Simulation summary

crystal & symmetry & case & method & remark & result \\
\hline
Fe4Ti2O9 & Cc & - & DFT-r2SCAN & - & incompressibility 196 GPa \\
(101̄0) ScFe₃B₂ surface & P6/mmm, No. 191 & - & DFT-r2SCAN & - & specific surface energy 2.29 J/m² \\
Sr₃Au₈ & Immm, No. 71 & - & DFT-r2SCAN & - & theoretical density 11.64 g/cc; ΔE vs. competing phases 27 meV atom⁻¹; crystal binding energy relative to isolated atoms 3.63 eV atom⁻¹; electronic density of states at the Fermi level N(E_F) 0.31 per eV per atom \\
KYBeF6 & P21/m & - & DFT-r2SCAN & - & atomic volume 13.1 Å3/atom \\
LiIr2Si & Fm-3m & (331) surface & DFT-r2SCAN & - & specific surface energy 2.36 J/m² \\
Al2BiAs & I-42d & - & r2SCAN+rVV10 & - & shear modulus μ 34 GPa; modulus of elasticity 86 GPa \\
(1 1 1) RuGe₂ surface & C2/m, No. 12 & - & DFT-r2SCAN & - & vacuum work function 4.69 eV \\
brenkite (Ca₂(CO₃)F₂) & - & - & DFT-r2SCAN & - & shear modulus μ 36 GPa; modulus of elasticity 95 GPa \\
La₃MoO₆ & R3̄, No. 148 & - & r2SCAN+U & the magnetic order is undecided & largest atom-resolved magnetic moment 1.86 Bohr magnetons; magnetization 0.00 T; energy of the lowest non-ferromagnetic order relative to the ferromagnetic state -1 meV per magnetic atom \\
TiV2O4 & Fd-3m & start: r²SCAN & DFT (r2SCAN) & - & r²SCAN bandgap before the G₀W₀ correction 0.86 eV \\
MgAl2O4 & Cmcm & - & DFT-r2SCAN & - & magnetic moment per atom 0.00 μB/atom \\
Ge3TeSe2 & P3m1 & - & r2SCAN+rVV10 & - & magnetic moment per atom 0.00 μB/atom \\
Ba₁₀Cu₅O₁₇ & Immm, No. 71 & - & DFT-r2SCAN & - & theoretical density 6.32 g/cc; ΔE vs. competing phases 27 meV atom⁻¹; crystal binding energy relative to isolated atoms 4.86 eV atom⁻¹; electronic density of states at the Fermi level N(E_F) 0.14 per eV per atom \\
ZnRuO4 & P2/c & (11-1) surface & DFT-r2SCAN & - & specific surface energy 0.65 J/m² \\
BaSrMgAs₂ & Cmc2₁, No. 36 & - & r2SCAN+rVV10 & - & atomic volume 30.1 Å3/atom \\
MgCdSe₂ & P4̄m2, No. 115 & - & r2SCAN+rVV10 & - & atomic volume 27.2 Å3/atom \\
Rb2HgSnTe4 & I-42m & - & a fit to the RPA's screening (on r2SCAN's bands) & - & range-separation parameter of the model dielectric function 1.12 Å⁻¹ \\
KNa₇Al₈Si₈O₃₂ & P1, No. 1 & - & DFT-HSE06 & - & calculated smallest valence-to-conduction band separation at the same k-point 6.31 eV \\
(101̄1) LiPbCl₃ surface & R3c, No. 161 & - & r2SCAN+rVV10 & - & specific surface energy 0.40 J/m² \\
Hf2NiAl8 & P4/mmm & (001) surface, no spin & DFT-r2SCAN & - & specific surface energy 1.61 J/m² \\
K₂Sn₂Se₅ & C2/c, No. 15 & - & r2SCAN+rVV10 & - & shear modulus μ 13 GPa; modulus of elasticity 33 GPa \\
hexagonal MnNiGa & P63/mmc & (11-24) surface & DFT-r2SCAN & - & vacuum work function 4.39 eV \\
Nb₃P & I4̄, No. 82 & - & DFT-r2SCAN & - & shear modulus μ 78 GPa; modulus of elasticity 207 GPa \\
BaInAlTe₄ & I222, No. 23 & - & DFT-HSE06 & - & calculated energy band gap 1.85 eV \\